Simulation summary

| crystal | space group | system | method | remark | result |
|---|---|---|---|---|---|
| amorphous Al2O3 surface with an OH density of 7.2 nm⁻² | - | tricarbonyl(trimethylenemethane)ruthenium adsorbed on a full inhibitor layer of butylphosphonic acid (bound by BuPO3H2 + OH* → PC4H10O3* + H2O; 5.4 per nm²), less one molecule per cell,, supercell area of 1.11 nm² | transition-state theory on optB88-vdW//r2SCAN+rVV10 | not checked against measurements; one patch of a glass that a learned potential made; the reference layer relaxed to a lower form; the slab has a lower form; with estimated vibrations | Arrhenius activation energy of molecular desorption at 250 °C 0.69 eV; base-10 logarithm of the rate constant for desorption of the intact molecule in s⁻¹ at 150 °C 9.3; base-10 logarithm of the rate constant for desorption of the intact molecule in s⁻¹ at 250 °C 10.9; base-10 logarithm of the rate constant for desorption of the intact molecule in s⁻¹ at 350 °C 11.9 |
| the reaction CH3NH* → CH3* + NH* on Si/Ti-terminated Ti5Si3(0001) | - | - | RPBE//rev-vdW-DF2 | its magnetic state may differ from rev-vdW-DF2's; the program warned about an electronic state | Ea from the adsorbed reactant 0.85 eV |
| ZrCu2P2 | P-3m1 | r2SCAN structure | r2SCAN + Boltzmann transport with a constant mean free path | this method missed its lab check; the mean Hall coefficient's sign depends on the scattering that is assumed; the bands' parts of the mean Hall coefficient nearly cancel, so unequal scattering could change even its sign | ordinary Hall coefficient R0 at 295 K in a weak field parallel to a (negative for electron-like carriers) -8.55 ×10⁻¹⁰ m³/C; RH (ordinary, B → 0, B ∥ c, T = 295 K, negative if electron-like) 14.5 ×10⁻¹⁰ m³/C; direction-averaged initial slope dρ_H/dB of the ordinary Hall resistivity at 295 K (negative if electron-like) -0.880 ×10⁻¹⁰ m³/C |
| monoclinic hafnium oxide | - | Co substitutional on Hf, net magnetization 2 μB (q = +1), 3 μB (q = 0), metastable geometry for q = 0 | HSE06 + one-dimensional multiphonon theory | the same atoms are lower as another defect; the spin is unsure; a lower electronic state was found; the host also self-traps holes; such values missed their lab check badly, and real capture can be far faster | direct nonradiative multiphonon hole capture cross section at T = 300 K, initial charge state 0 6.9e-16 cm²; direct nonradiative multiphonon hole capture cross section at T = 150 K, initial charge state 0 9.8e-16 cm²; direct nonradiative multiphonon hole capture cross section at T = 450 K, initial charge state 0 5.5e-16 cm²; hole capture coefficient Cp at 300 K by direct multiphonon capture, initial charge state 0 4.5e-09 cm³/s; Ea of the hole-capture cross-section σp(T) around 300 K (initial charge state q = 0) -0.01 eV |
| solid W(C3H5N)(MeCN)Cl4 (C3H5N has SMILES C=CC[N-2]) | - | molecular crystal, space group P21, 2 formula units per primitive cell, an ordered model of a disordered crystal | rev-vdW-DF2 | this method missed its lab check on differences between like compounds; a free molecule has an imaginary mode; this functional's sublimation energies depend on the pseudopotentials | static sublimation energy without vibrational contributions 138.7 kJ mol⁻¹; Δ_subH at 298 K 134.5 kJ mol⁻¹; static sublimation energy without molecular relaxation 141.3 kJ mol⁻¹; intramolecular energy change on going from the crystal conformation to the relaxed gas-phase conformation -2.6 kJ mol⁻¹ |
| hydroxylated wurtzite ZnO(10-10), with 3.0 terminal OH, 3.0 bridging OH and 3.0 H2O per nm² | - | reaction O-H* + ZrCl4 → O-ZrCl3* + HCl (first ligand exchange), surface supercell of 1.34 nm² | RPBE//r2SCAN+rVV10 | r2SCAN+rVV10 missed its lab check on barriers; other bonds change too; the saddle may be that of another motion | energy barrier measured from the adsorbed state 1.13 eV; apparent barrier referenced to separated reactants 0.74 eV; Ea,rev (from adsorbed products) 0.06 eV |
| SiOCH, modeled as methylated amorphous SiO2 with 2.8 Si-CH3 and 1.4 OH per nm² | - | reaction O-H* + hexyne → O-(hexyne·H)* (hexyne = 3-hexyne), supercell area of 1.45 nm² | HSE06-D3(BJ)//r2SCAN+rVV10 | r2SCAN+rVV10 missed its lab check on barriers; one patch of a glass that a learned potential made; the slab may have a lower form | reaction barrier from the adsorbed state 2.17 eV; transition-state energy referenced to the reactants at infinite separation 1.32 eV |
| tetragonal germanium dioxide | - | H interstitial paired with a Ge monovacancy, charge -2, spin 1/2, about Cs symmetry, nucleus: O with 3 Ge at 1.87 to 1.91 Å, 2.66 Å from the atom with the most spin, mean of 2 alike | r2SCAN on HSE06 geometries | in a test radical the isotropic part was over 25% off the all-electron value | isotropic ¹⁷O hyperfine constant A_iso -3.88 MHz; anisotropic ¹⁷O hyperfine coupling constant b (A∥ = a + 2b) -4.72 MHz |
| monoclinic arsenic triselenide | P2_1/c, monoclinic | H substitutional on Se, 4e site, 2-fold As coordination, ⟨d⟩ = 2.41 Å | DD-RSH-CAM | this method missed its lab check | highest stable charge q 1 e; lowest thermodynamically stable charge state -1 e |
| W(110) with 3.5 F per nm² on its terrace | - | etch step *WF4 + *F → WF5(g) (the W is an adatom, and takes F from the terrace), 1.13 nm² cell | RPBE//r2SCAN+rVV10 | not checked against measurements; the open-shell product is less sure; the reference surface isn't in its lowest form; the surface rearranged as it relaxed | max_(i<j) (Ej − Ei) along the reaction path, including desorption 3.05 eV |
| gas-phase reaction GeMe3(acac) → GeMe2(acac) + Me | - | acac: acetylacetonato | a collision-limit estimate on PBE0-D3(BJ) | not checked against measurements | log10 of the upper limit to the high-pressure-limit rate constant (s⁻¹) at 200 °C -7.6; log10 of the upper limit to the high-pressure-limit rate constant (s⁻¹) at 300 °C -3.2; log10 of the upper limit to the high-pressure-limit rate constant (s⁻¹) at 400 °C -0.1 |
| gaseous AlEt3(OMe2) | - | - | PBE0-D3(BJ) | - | electric dipole moment 4.54 D; highest occupied molecular orbital eigenvalue, ε_HOMO -6.24 eV; theoretical HOMO-LUMO energy gap 5.80 eV; ZPE correction to the electronic energy 724.1 kJ mol⁻¹; absolute entropy at 298 K (standard state) 544 J/(mol K); harmonic frequency of the mode with the highest IR intensity 3016 cm⁻¹ |
| gaseous HfMeCl2⁻ | - | anion of: dichloro(methyl)hafnium | ωB97M-V//ωB97X-D3(BJ) | - | ground state multiplicity M 1 |
| diffusion of the Si vacancy along the coincidence interface of B20 CoSi(001) with Ru(0001) | - | 5:15 lattice match, 11.6° rotation, strains of 2.5% and -1.4% in Ru | DFT-r2SCAN | this method missed its lab check; an idealized interface; the host has moments that may be an artifact; not relaxed in its magnetic state; the interface was relaxed in a higher electronic state | migration energy barrier in the [100] direction 1.52 eV; migration energy barrier in the [010] direction 1.52 eV; lowest activation energy for migration along the boundary minus that in the bulk 0.45 eV; migration barrier in the easiest direction minus the bulk's, plus the segregation energy -0.46 eV |
| the gas-phase dissociative electron attachment e⁻ + ScH(OMe)2 → Sc(OMe)2 + H⁻ | - | - | ωB97M-V//ωB97X-D3(BJ) | not checked against measurements | minimum energy thermochemically required for the reaction at 0 K 2.36 eV |
| amorphous Si3N4 with surface densities of 4.3 NH2 and 4.3 NH per nm² | - | MoCl5 adsorbed on a full inhibitor layer of 2,2,6,6-tetramethyl-3,5-heptanedione (enol) (bound by Hthd + NH2* → C11H19O2* + NH3; 1.7 per nm²), supercell area of 1.16 nm² | r2SCAN+rVV10 | its electronic state is in doubt; one patch of a glass that a learned potential made; the slab has a lower form | shortest distance from the molecule's Cl to an inhibitor's H 2.70 Å; vertical distance of the precursor's Mo above the undisturbed layer's highest heavy atom 1.8 Å; Bader net charge of the adsorbate -0.33 e |
| gaseous GeH2(NH2)⁻ | - | singlet, anion of: amidodihydridogermanium | ωB97X-D3(BJ) | - | Ge partial atomic charge (Hirshfeld) -0.31 e; lowest partial atomic charge (Hirshfeld) on a lone hydrogen attached to the central germanium -0.19 e; highest Hirshfeld charge on a terminal H atom bonded to the central Ge -0.17 e; stockholder (Hirshfeld) charge on the amido ligand -0.33 e |
| gaseous AlMe2(NHMe) | - | - | PBE0-D3(BJ) | - | electric dipole moment 0.45 D; highest occupied molecular orbital eigenvalue, ε_HOMO -6.54 eV; theoretical HOMO-LUMO energy gap 6.16 eV; ZPE correction to the electronic energy 329.1 kJ mol⁻¹; absolute entropy at 298 K (standard state) 389 J/(mol K); harmonic frequency of the mode with the highest IR intensity 785 cm⁻¹ |
| Ta single atom + 2 V_S2 (adjacent columns) in free-standing 1H-MoS2 monolayer | - | - | RPBE on r2SCAN+rVV10 geometries | not checked against measurements; leaving the opening costs more; a lower state that displaces an atom of the sheet isn't counted | barrier to cross the sheet from its most stable binding site 1.91 eV |
| monoclinic P21/c Hf0.5Zr0.5O2 with uncompensated V_O on 1.56% of the O sites | - | Hf16Zr16O63 SQS supercell, one configuration, matched to the polar phase's (111) plane at -2% biaxial strain, own lowest-energy orientation | r2SCAN+rVV10 | the monoclinic phase is strongly distorted | mean Hf charge state from Bader partitioning, positive for electron loss 2.73 e; mean Zr charge state from Bader partitioning, positive for electron loss 2.61 e; mean O charge state from Bader partitioning, positive for electron loss -1.36 e |
| gas-phase protolysis Al(CH3CH(CH3)O)(CH3)2 + HCOOH → Al(HCOO)(CH3)2 + CH3CH(CH3)OH | - | - | ωB97M-V//ωB97X-D3(BJ) | - | ΔH of reaction at 298 K -66.9 kJ mol⁻¹; reaction free energy ΔG at 100 °C and 1 bar -59.8 kJ mol⁻¹; reaction free energy ΔG at 200 °C and 1 bar -59.1 kJ mol⁻¹; reaction free energy ΔG at 300 °C and 1 bar -58.7 kJ mol⁻¹; reaction free energy ΔG at 400 °C and 1 bar -58.4 kJ mol⁻¹ |
| zinc-blende boron phosphide | F-43m, cubic | Zn substitutional on B | DD-RSH-CAM | a charge may not be stable; unreliable, as a larger cell changes the relaxation energy greatly; this method missed its lab check on levels | avg. phonon energy (e⁻ capture at q = 0) 81 meV |
| H2 adsorbed on Ru(0001) with an H precoverage of 7.9 nm⁻² | - | A = 1.02 nm² | RPBE//rev-vdW-DF2 | the same calculation in rev-vdW-DF2 missed its lab check on clean surfaces; it may split as it lands | adsorption energy difference from the bare surface (positive if weaker) 0.01 eV |
| bixbyite indium oxide | - | Mn substitutional on In, charge 0, spin 2, on the In site with 6 O at a mean 2.19 Å, about C2 symmetry, nucleus: Mn with 6 O at 1.93 to 2.30 Å, part of the defect and with the most spin | DFT-HSE06 | transition-metal guests' couplings missed their lab check; the orbital term is left out, and may be large | isotropic ⁵⁵Mn HFC a_iso -101 MHz; dipolar part T of the ⁵⁵Mn hyperfine interaction (A∥ = a_iso + 2T) 28.8 MHz |